Calculated properties

Formula  Symmetry  System  Theory  Remark  Result
Ag1 Al3 Gd2  Pmm2  -  DFT-r2SCAN  the magnetic order is undecided  net magnetic moment 2.5 μB/atom
Cr3 Ni5  Cmmm  (221) surface plane  the study of adsorption in HSE06+D4 (starting from r²SCAN's structures)  -  adsorption energy of Cl by HSE06+D4 -2.13 eV
In1 P1 S4  I-4  -  r²SCAN+rVV10  -  hole mass in the lightest direction 0.74 mₑ; hole mass in the heaviest direction 1.16 mₑ; distance from the holes' edge to the other spin's 0.00 eV; holes' distance to the next band at their edge 0.56 eV
Cu7 Li1 Ni4  P-1  -  DFT-r2SCAN  -  net magnetic moment 0.0 μB/atom